reaction Al(C2H5)(acac)* → Al(acac)* + C2H5* on Al/Co-terminated CoAl(110), acac: acetylacetonate by harmonic transition-state theory on RPBE//rev-vdW-DF2 (remark: the program warned about an electronic state) -> base-10 logarithm of the forward reaction rate constant in s⁻¹ at 200 °C 13.0, base-10 logarithm of the forward reaction rate constant in s⁻¹ at 300 °C 13.1, base-10 logarithm of the forward reaction rate constant in s⁻¹ at 400 °C 13.1
reaction Ir(cyclo[CCH2CH2CHCHCH2CH2CH])* → Ir* + cyclo[CCH2CH2CHCHCH2CH2CH]* on Ir(111) precovered with 3.9 C per nm², supercell area of 1.03 nm² by harmonic transition-state theory on RPBE//rev-vdW-DF2 (remark: the layer rearranges into a higher form than its reference, and a lower one may exist; the search may have missed a lower arrangement of the layer; a lower path may have been missed; DFT didn't follow the whole path) -> base-10 logarithm of the forward reaction rate constant in s⁻¹ at 200 °C -17.6, base-10 logarithm of the forward reaction rate constant in s⁻¹ at 300 °C -12.3, base-10 logarithm of the forward reaction rate constant in s⁻¹ at 400 °C -8.6, lg(k_rev/s⁻¹) at 300 °C, site-normalised, unit coverages 6.8
the reaction CH2NH* → CH2N* + H* on Si-terminated NiSi2(111) by harmonic transition-state theory on r²SCAN+rVV10//rev-vdW-DF2 (remark: the same calculation in rev-vdW-DF2 missed its lab check on barriers) -> base-10 logarithm of the forward reaction rate constant in s⁻¹ at 200 °C 2.7, base-10 logarithm of the forward reaction rate constant in s⁻¹ at 300 °C 4.5, base-10 logarithm of the forward reaction rate constant in s⁻¹ at 400 °C 5.7, lg(k_rev/s⁻¹) at 300 °C, site-normalised, unit coverages 4.3, reactive sticking coefficient at 300 °C (log10) -0.2
reaction Ti(N(CH3)2)(NH2)* → Ti(N(CH3)2)(NH)* + H* on N/Ti-terminated TiN(100) by harmonic transition-state theory on optB88-vdW//rev-vdW-DF2 (remark: the same calculation in rev-vdW-DF2 missed its lab check on barriers; the barrier may be too low, as DFT didn't follow the whole path) -> base-10 logarithm of the forward reaction rate constant in s⁻¹ at 200 °C 5.3, base-10 logarithm of the forward reaction rate constant in s⁻¹ at 300 °C 6.7, base-10 logarithm of the forward reaction rate constant in s⁻¹ at 400 °C 7.6, lg(k_rev/s⁻¹) at 300 °C, site-normalised, unit coverages 10.4